crystal; symmetry; case; theory; remark; surface energy γ [J m-2]
Zr2TiGeO8; Imm2; (010) surface, 9.9 Å film; DFT (LDA); doubtful: it includes the strain energy of another functional's geometry; 1.02
(010)-oriented Sr₃In₄Al₂ surface; C2/m, no. 12; 9.7 Å film; HISS; doubtful: it includes the strain energy of another functional's geometry; 0.82
(010)-oriented In₂BPAs₂ surface; Imm2, no. 44; 7.8 Å film; SevenNet-0 (machine-learned potential); -; 0.26
(100)-oriented RuCo₂CuAl₄ surface; I4/mmm, no. 139; 3.9 Å film; PBEsol+SOC; doubtful: it includes the strain energy of another functional's geometry; 2.34